Computed values

2H-AlN, Ga_Al-V_Al pair, charge -1, spin 1, about C1 symmetry, nucleus: N with 2 Al at 1.86 Å and 1 Ga at 1.92 Å, 3.53 Å from the atom with the most spin by r²SCAN on HSE06 geometries (remark: in a test radical the isotropic part was over 25% off the all-electron value) -> isotropic hyperfine parameter A_iso of ¹⁴N 26.9 MHz, ¹⁴N anisotropic hyperfine constant b (A∥ = a + 2b) 17.5 MHz